a rhombohedral AlLa$_{2}$Pd$_{6}$(0001) slab (R$\bar{3}$m, rhombohedral) (t$_{film}$ = 11.6 Å) was studied in r²SCAN, where its work function equals 4.1 eV.
Mn substituting for Co in AuCoO2 (P63/mmc) (1 in 8) was studied in PBEsol (remark: doubtful: the moment doesn't fit the electron count, so bands are partly filled on this k-mesh), where its theoretical occupied-unoccupied gap equals 0.000 eV.
A N atom occupying an O lattice site (4-fold site) in rhombohedral In$_{6}$O$_{12}$W (R$\bar{3}$, rhombohedral) (4.17% N substitution) was studied in PBE0@PBE, where its theoretical widest band gap in the vicinity of the Fermi level equals 3.192 eV, its theoretical occupied-unoccupied gap equals 3.192 eV and its total spin magnetic moment of the cell equals 1 μB.
Within HSE06, a rhombohedral CN$_{3}$Nb$_{3}$Ti(11$\bar{2}$0) slab (R3m, rhombohedral) (t$_{film}$ = 4.6 Å) is found to have a density of states N(E) averaged over approximately E$_{F}$ ± 0.2 eV of 0.428 states/eV per atom.
Within r²SCAN, a rhombohedral Ga$_{3}$InLa$_{4}$(11$\bar{2}$0) slab (R$\bar{3}$m, rhombohedral) (t$_{film}$ = 13.3 Å) (remark: doubtful: the cell's symmetry or starting geometry may have kept it from a lower structure) is found to have an E$_{surf}$ of 0.9 J m-2.
Within AM05, a Hf atom occupying a La lattice site (site 1 of 3) in monoclinic BiLa$_{3}$O$_{3}$ (C2/m, monoclinic) (sublattice concentration 1/18) is found to have a total spin magnetic moment of the cell of 1 μB and a maximum local spin moment of 0.029 μB.
A Nb atom occupying a Mn lattice site in Heusler Co$_{2}$GeMn (sublattice concentration 1/8) was studied in r²SCAN, where its a-axis length equals 5.723 angstrom, its average distance from the impurity site to the 8 nearest atoms equals 2.489 angstrom and its ΔV$_{atom}$/V$_{atom}$ equals 2.019 %.
orthorhombic Ge$_{2}$HfO$_{8}$Sn (Imm2, orthorhombic) was studied in PBEsol, where its ΔE$_{f}$ equals -2.1 eV atom⁻¹.
An In atom occupying a Hg lattice site (4-fold site) in monoclinic Br$_{3}$Hg$_{2}$Te (P2$_{1}$/c, monoclinic) (6.25% In substitution) was studied in rVV10, where its total spin magnetic moment of the cell equals 1 μB and its maximum local spin moment equals 0.232 μB.
Pd substituting for Si in ZrSiO4 (I41/amd) (1 in 6) was studied in PBEsol (remark: doubtful: two programs disagree under PBEsol), where its ΔE$_{sub}$ equals 10.5 eV.
Within HSE12s, a (11-20) film of BaLa3 (about 11 Å thick, with Ca for the outermost Ba) is found to have a theoretical E$_{g}$ of 0.0 eV.
Within r²SCAN, a neutral Zn vacancy in RbLiZnSe2 (I-4m2) (25-atom cell) is found to have a mean outward displacement of first-shell atoms from the defect site of 0.239 angstrom and a greatest distance moved by any host atom of 0.239 angstrom.
cubic Cu$_{3}$O$_{4}$Zn (Pm$\bar{3}$m, cubic) was studied in SevenNet-l3i5 (machine-learned potential), where its ΔE$_{f}$ equals -0.6 eV atom⁻¹.
orthorhombic LaMgSn (Fmmm, orthorhombic) was studied in PBEsol (remark: doubtful: it relaxed to a cell whose proportions differ from the given one's by over 8%), where its density of states N(E) averaged over approximately E$_{F}$ ± 0.4 eV equals 0.543 states/eV per atom, its isotropic shear modulus μ (Hill approximation) equals 34.24 GPa, its Hill-averaged Young's modulus equals 84.92 GPa, its c$_{11}$ equals 97.45 GPa, its c$_{12}$ equals 49.95 GPa and its c$_{13}$ equals 21.03 GPa.
a monoclinic Hf$_{4}$S(001) slab (P2/c, monoclinic) (t$_{film}$ = 11.4 Å) was studied in rMS-RPBEl, where its work function equals 3.0 eV.
Within r²SCAN, Al5P2Sb3 (I-4m2) is found to have an a-axis length of 4.166 angstrom, a unit-cell parameter c of 29.47 angstrom, a volumetric mass density of 3.649 g/cm3, a ⟨d$_{NN}$⟩ of 2.518 angstrom and a smallest interatomic separation of 2.445 angstrom.
Within SevenNet-l3i5 (machine-learned potential), In3GaAsSb3 (R3m) is found to have a ΔE$_{f}$ of -0.1 eV atom⁻¹.
The (11-20) surface of SrZnOTe (P63mc) (8.3 Å film) was studied in HISS (remark: doubtful: it includes the strain energy of another functional's geometry), where its E$_{surf}$ equals 0.5 J m-2.
Within OFR2, a neutral W-site vacancy (site 3 of 4) in trigonal N$_{3}$TaW$_{2}$ (P3m1, trigonal) (periodic cell with 48 atoms) is found to have a density of states N(E) averaged over approximately E$_{F}$ ± 0.4 eV of 0.503 states/eV per atom.
Sr2Au3Ga (Pmm2) was studied in rev-vdW-DF2, where its density of states N(E) averaged over approximately E$_{F}$ ± 0.4 eV equals 0.513 states/eV per atom.
ZrV4W (F-43m) was studied in LAK, where its density of states N(E) averaged over approximately E$_{F}$ ± 0.4 eV equals 1.343 states/eV per atom.
A Cd atom occupying a Ga lattice site in cubic AuCa$_{2}$Ga (Fm$\bar{3}$m, cubic) (sublattice concentration 1/8) was studied in r²SCAN, where its ΔE$_{sub}$ equals 0.2 eV.
Within PBEsol, a tetragonal Ag$_{2}$CuInS$_{4}$(100) slab (I$\bar{4}$, tetragonal) (t$_{film}$ = 14.0 Å) is found to have a work function of 5.3 eV.
Within PBEsol, the (110) surface of FeCo5Ga4 (P4/mmm) (4.0 Å film) is found to have a ⟨d$_{NN}$⟩ of 2.420 angstrom, a height difference between the highest and lowest nuclei in the film of 2.556 angstrom and a smallest interatomic separation of 2.312 angstrom.